Computed values

crystal, theory, remark, result
film of tetragonal Sn (110) on monoclinic HfSe3 (001), r²SCAN+rVV10, this method failed a lab check: work of separation, separation work 0.510 J/m²
film of cubic NaBr (100) on tetragonal PrOBr (001), r²SCAN+rVV10, -, separation work 0.357 J/m²; shortest interatomic distance across the interface 2.91 angstrom; interface dipole potential step ΔV -0.304 eV
film of α-Bi2Ti4O11 (100) on defect chalcopyrite ZnAl2Se4 (001), r²SCAN+rVV10, -, separation work 0.676 J/m²; shortest interatomic distance across the interface 1.72 angstrom; interface dipole potential step ΔV -1.84 eV
film of hexagonal Nb3Se4 (10-10) on cubic CaF2 (111), r²SCAN+rVV10, this method failed a lab check: work of separation, separation work 0.617 J/m²
"film of tetragonal Cu2HgSiTe4 (001) on cubic InP (100), fit 2", r²SCAN+rVV10, -, separation work 1.34 J/m²; shortest interatomic distance across the interface 2.24 angstrom; interface dipole potential step ΔV -0.597 eV
Pm-3m SrTiO3(100) on P4/nmm SrTiN2(001), r²SCAN+rVV10, -, separation work 3.20 J/m²; shortest interatomic distance across the interface 2.05 angstrom; interface dipole potential step ΔV 2.71 eV
film of tetragonal MnAl (201) on cubic Na2Se (110), r²SCAN+rVV10, this method failed a lab check: work of separation, separation work 0.726 J/m²
film of tetragonal NiF2 (100) on cubic GaP (110), r²SCAN+rVV10, -, separation work 0.923 J/m²; shortest interatomic distance across the interface 1.91 angstrom; interface dipole potential step ΔV 0.401 eV
film of hexagonal Ta2AlC (0001) on hexagonal Ru (0001), r²SCAN+rVV10, -, separation work 6.16 J/m²; shortest interatomic distance across the interface 2.52 angstrom; ΔΦ (Ta2AlC relative to Ru) -0.0465 eV
"I4/mmm In(101) on I4/mcm CuAl2(101), fit 2", r²SCAN+rVV10, -, separation work 1.44 J/m²; shortest interatomic distance across the interface 2.68 angstrom; ΔΦ (In relative to CuAl2) -0.763 eV
film of trigonal CaCd2P2 (10-11) on monoclinic Ba2TiO4 (001), r²SCAN+rVV10, -, separation work 0.902 J/m²; shortest interatomic distance across the interface 2.25 angstrom; interface dipole potential step ΔV 1.86 eV
"film of pyrite-type PdAs2 (110) on tetragonal LaOF (100), fit 4", r²SCAN+rVV10, this method failed a lab check: work of separation, separation work 0.726 J/m²
film of cubic BP (110) on rhombohedral NdAlO3 (10-14), r²SCAN+rVV10, -, separation work 1.88 J/m²; shortest interatomic distance across the interface 1.49 angstrom; interface dipole potential step ΔV 1.42 eV
film of tetragonal FeNi (100) on orthorhombic YGe (010), r²SCAN+rVV10, -, separation work 3.25 J/m²; shortest interatomic distance across the interface 2.24 angstrom; ΔΦ (FeNi relative to YGe) 0.0587 eV
film of rhombohedral Bi2Te2Se (0001) on rhombohedral Ge4As2Te7 (0001), r²SCAN+rVV10, -, separation work 0.324 J/m²; shortest interatomic distance across the interface 3.92 angstrom; interface dipole potential step ΔV -0.0613 eV
film of cubic NaF (100) on tetragonal CuInSe2 (110), r²SCAN+rVV10, -, separation work 0.235 J/m²; shortest interatomic distance across the interface 2.22 angstrom; interface dipole potential step ΔV -1.50 eV
Pm-3m LaMg(110) on R-3m CuInO2(11-20), r²SCAN+rVV10, this method failed a lab check: work of separation, separation work 2.86 J/m²
film of orthorhombic YCrO3 (100) on rhombohedral InF3 (10-14), r²SCAN+rVV10, -, separation work 2.92 J/m²; shortest interatomic distance across the interface 2.00 angstrom; interface dipole potential step ΔV -1.69 eV
film of cubic K2SiF6 (111) on cubic NaCl (100), r²SCAN+rVV10, -, separation work 0.200 J/m²; shortest interatomic distance across the interface 2.74 angstrom; interface dipole potential step ΔV -0.574 eV
film of hexagonal MnBi (10-10) on fcc Cu (110), r²SCAN+rVV10, -, separation work 1.95 J/m²; shortest interatomic distance across the interface 2.67 angstrom; ΔΦ (MnBi relative to Cu) -0.122 eV
"Im-3m Ta(100) on P63mc CuI(11-20), fit 2", r²SCAN+rVV10, this method failed a lab check: work of separation, separation work 1.80 J/m²
film of face-centered cubic Au (100) on tetragonal Ba2CaWO6 (001), r²SCAN+rVV10, this method failed a lab check: work of separation, separation work 0.975 J/m²
film of orthorhombic MoO3 (100) on tetragonal BaTiO3 (110), r²SCAN+rVV10, -, separation work 0.325 J/m²; shortest interatomic distance across the interface 2.80 angstrom; interface dipole potential step ΔV 0.316 eV
Pnma MoGe2(101) on Pmc21 AlInN2(010) [wurtzite (10-10)], r²SCAN+rVV10, this method failed a lab check: work of separation, separation work 2.84 J/m²
film of monoclinic V2O5 (001) on monoclinic BeP2 (11-1), r²SCAN+rVV10, -, separation work 1.38 J/m²; shortest interatomic distance across the interface 1.55 angstrom; interface dipole potential step ΔV 2.05 eV
film of tetragonal MoO2 (100) on rhombohedral TlSbTe2 (11-20), r²SCAN+rVV10, this method failed a lab check: work of separation, separation work 0.364 J/m²
Fm-3m Th(111) on Fm-3m ThSe(100), r²SCAN+rVV10, -, separation work 1.60 J/m²; shortest interatomic distance across the interface 3.12 angstrom; ΔΦ (Th relative to ThSe) 0.868 eV
film of orthorhombic SiS2 (100) on zinc-blende AgI (111)B, r²SCAN+rVV10, -, separation work 0.109 J/m²; shortest interatomic distance across the interface 2.66 angstrom; interface dipole potential step ΔV -0.984 eV
In (101)/Al-terminated LiAlO2 (101) interface, r²SCAN+rVV10, this method failed a lab check: a work of adhesion's change between two substrates, ideal work of separation (W_sep) 0.890 J/m²; W_adh (upper limit 2 × metal surface energy) 0.891 J/m²; angle of contact 43.5 °
R-3c LaCuO3(10-14) on Cmcm LaRh(010), r²SCAN+rVV10, -, separation work 3.95 J/m²; shortest interatomic distance across the interface 2.10 angstrom; ΔΦ (LaCuO3 relative to LaRh) 3.01 eV
film of cubic TiRu (111) on β-BiF3 (100), r²SCAN+rVV10, this method failed a lab check: work of separation, separation work 2.28 J/m²
film of tetragonal La2Pd2O5 (110) on hexagonal WS2 (0001), r²SCAN+rVV10, -, separation work 0.625 J/m²; shortest interatomic distance across the interface 2.77 angstrom; interface dipole potential step ΔV -0.871 eV